{"compound": "amorphous InGaZnO4 of low density (5.24 g/cm³)", "system": "O atom (neighbours Zn at 1.88 Å (which has 4 O), Zn at 2.01 Å (4 O), Zn at 2.09 Å (4 O), In at 2.20 Å (5 O)), defect-free, quenched sample 3, 1 eV broadening, energy scale calibrated to ZnO's measured peak", "method": "r2SCAN with half a core hole", "remark": "not checked against measurements; a learned potential made the glass", "absolute height of the 1st of 2 peaks in the oxygen K-edge absorption spectrum [Mb]": 1.25, "peak absorption cross section at the oxygen K edge (2nd peak out of 2) [Mb]": 0.69}